Calculated properties

Crystal	Symmetry	System	Method	Remark	γ_surf [J m-2]
(100) CaY2O2 surface	I4/mmm	9.7 Å slab	HSE	doubtful: it includes the strain energy of another functional's geometry	0.77
(10-10) Hf6GaSb2 surface	P-62m	19.4 Å slab	GGA-PBEsol	-	1.81
(10-10) NbV2 surface	P6_3/mmc	8.7 Å slab	PET-OMAD-S (machine-learned potential)	-	2.45
(010) Ni2AgSn surface	Ama2	9.6 Å slab	GGA-PBEsol	-	1.11
(10-10) K2AlF6 surface	P-3m1	9.7 Å slab	GGA-PBEsol	-	0.21
(010) silicon disulfide surface	Pna2_1	11.6 Å slab	optB88-vdW	doubtful: it includes the strain energy of another functional's geometry	0.73
(001) SrMgGe3 surface	Cmcm	4.0 Å slab	PET-MAD-S 1.6 (machine-learned potential)	-	0.74
(11-20) TaNiCu surface	P-6m2	6.2 Å slab	GGA-PBEsol	-	2.73
(100) Zr2AuGe2 surface	P4/mbm	13.6 Å slab	r2SCAN+SOC	doubtful: it includes the strain energy of another functional's geometry	1.60
BaSr2Mg2In2	R-3m	(11-20) surface, 13.0 Å film	GGA-PBEsol	-	0.66
(101) Au4Al surface	I4/m	11.6 Å slab	r2SCAN+SOC	doubtful: it includes the strain energy of another functional's geometry	1.12
TlFeBr3	Pnma	(001) surface, 7.5 Å film	GGA-PBEsol	-	0.12